Simulation summary

formula & symmetry & lab value & method & result \\
\hline
hexagonal La$_{3}$Ir$_{2}$PtZn$_{3}$ & P-62m, no. 189 & - & r2SCAN & R at λ = 450 nm 52 %; R at λ = 550 nm 54 %; R at λ = 633 nm 57 %; R at λ = 650 nm 58 % \\
Cr3Ti3Nb2O16 & P1 & - & r2SCAN+U & O 2p electron count per atom (filled states) 4.9; DOS-weighted average of E − E$_{VBM}$ over occupied O 2p states -3.37 eV \\
AgBiOF2 & Cmcm & - & HSE06 & calculated energy gap 2.53 eV \\
Ba2SrTi2O7 & I4/mmm & - & r2SCAN & formation energy -3.35 eV per atom \\
cubic CaSn$_{3}$ & Pm-3m, no. 221 & density = 6.01 g/cm³ (273 K) & r2SCAN & elastic shear modulus 27.3 GPa; Young's modulus E 69.3 GPa; Poisson ratio 0.27; density 6.18 g/cm3; inverse volume compressibility 49.7 GPa; universal anisotropy 0.05 \\
monoclinic CrV$_{3}$O$_{9}$ & C2/c, no. 15 & - & r2SCAN+U & V–O nearest-neighbor distance 1.66 Å; Cr–O nearest-neighbor distance 1.95 Å \\
RbThS2F & P21/m & - & r2SCAN+rVV10 & formation energy -2.61 eV per atom \\
monoclinic AgInTeSe & Cc, no. 9 & - & r2SCAN+rVV10 & mean Bader atomic volume of silver 24.7 Å³; mean Bader atomic volume of indium 22.9 Å³; mean Bader atomic volume of tellurium 40.9 Å³; mean Bader atomic volume of selenium 33.1 Å³ \\
orthorhombic Cr$_{6}$FeRh$_{5}$ & Immm, no. 71 & - & r2SCAN & ρλ product along the least favorable axis 15.5 ×10⁻¹⁶ Ω m² \\
orthorhombic ZrTi$_{4}$In & Cmmm, no. 65 & - & r2SCAN & average QTAIM charge of Zr 0.46 e; average QTAIM charge of Ti 0.26 e; average QTAIM charge of In -1.51 e \\
Ba3Ca2Bi4 & C2/m & - & r2SCAN+rVV10 & α$_{s}$ (opaque sample) 65 %; T$_{lum}$ (film thickness 10 nm) 31 %; hyperbolic bandwidth 0.07 eV; average interband contribution to Im(ε) in the 800–2500 nm range 2.0 \\
trigonal NaNpMoO$_{6}$ & P-31c, no. 163 & - & HSE06 & calculated minimum vertical gap between the valence and conduction bands 1.94 eV \\
orthorhombic C$_{2}$H$_{7}$NaO$_{4}$S$_{2}$ & Pna2$_{1}$, no. 33 & - & r2SCAN+rVV10 & hull distance 94 meV per atom; cohesive energy 3.98 eV per atom; density 1.75 g/cm3 \\
CsBrCl & I4/mmm & - & r2SCAN+rVV10 & valence-band separation E$_{v1}$ − E$_{v2}$ 0.04 eV \\
Hf3Pd4Sb4 & I-42m & - & r2SCAN & single-crystal elastic constant C11 162 GPa; single-crystal elastic constant C12 92.6 GPa; single-crystal elastic constant C13 90.8 GPa; single-crystal elastic constant C33 163 GPa; single-crystal elastic constant C44 53.2 GPa; single-crystal elastic constant C66 60.0 GPa \\
tetragonal Pd$_{2}$PtGa & P4/mbm, no. 127 & - & r2SCAN & 400–700 nm absorption cross section per volume of a sphere in water in the small-particle limit 14 μm²/μm³; 700–1350 nm absorption cross section per volume of a sphere in water in the small-particle limit 4.3 μm²/μm³ \\
monoclinic Pd$_{2}$Au$_{3}$Sn$_{2}$ & C2/m, no. 12 & - & r2SCAN & volume per atom 18.2 Å³/atom \\
trigonal Ti$_{2}$Co$_{4}$Al$_{3}$ & P-3m1, no. 164 & - & r2SCAN & calculated energy gap 0.00 eV \\
cubic TaMnIrGa & F-43m, no. 216 & - & r2SCAN & m$_{e}$* 0.33 m0 \\
monoclinic Sc$_{4}$Ta$_{2}$Ga$_{3}$N$_{3}$ & C2/c, no. 15 & - & r2SCAN & Sc 3d electron count per atom (filled states) 1.7; normalized first moment of the occupied Sc 3d projected density of states about E$_{F}$ -2.68 eV; Ta 5d electron count per atom (filled states) 3.6; normalized first moment of the occupied Ta 5d projected density of states about E$_{F}$ -3.09 eV; Ga 4s electron count per atom (filled states) 1.2; normalized first moment of the occupied Ga 4s projected density of states about E$_{F}$ -6.27 eV \\
rhombohedral KBrF$_{2}$ & R-3m, no. 166 & - & r2SCAN & Br–F nearest-neighbor distance 1.98 Å; K–F nearest-neighbor distance 2.68 Å \\
monoclinic Ni$_{3}$SnSe$_{4}$ & C2, no. 5 & - & r2SCAN & inverse volume compressibility 47.6 GPa \\
rhombohedral Cs$_{4}$RbF$_{6}$ & R-3c, no. 167 & - & r2SCAN & mean Bader atomic volume of cesium 35.6 Å³; mean Bader atomic volume of rubidium 22.1 Å³; mean Bader atomic volume of fluorine 18.2 Å³ \\
LaYMg17 & R3m & - & r2SCAN & N_5d(E$_{F}$) of La in states/(eV·La atom) 1.20; N_4f(E$_{F}$) of La in states/(eV·La atom) 0.089; N_4d(E$_{F}$) of Y in states/(eV·Y atom) 1.28 \\